When a W0.75Mo0.25Se2/WSTe heterobilayer is calculated with HSE06 with r²SCAN's spin-orbit shift, the calculated band gap Eg of WSTe is 1.65 eV and the calculated band gap Eg of W0.75Mo0.25Se2 is 1.74 eV.
We ran HSE06 with r²SCAN's spin-orbit shift on a W0.75Mo0.25Te2/ZrSe2 heterobilayer (remark: unreliable, as it has next to no gap) and found that its calculated band gap Eg of ZrSe2 is 1.08 eV and its calculated band gap Eg of W0.75Mo0.25Te2 is 1.22 eV.
We ran HSE06 with r²SCAN's spin-orbit shift on a SnSe2/W0.25Mo0.75Se2 heterobilayer and found that its calculated band gap Eg of W0.25Mo0.75Se2 is 1.78 eV and its calculated band gap Eg of SnSe2 is 1.45 eV.
When a CH/BiOI heterobilayer is calculated with HSE06 with r²SCAN's spin-orbit shift (remark: unreliable, as it has next to no gap), the calculated band gap Eg of BiOI is 2.01 eV and the calculated band gap Eg of CH is 4.32 eV.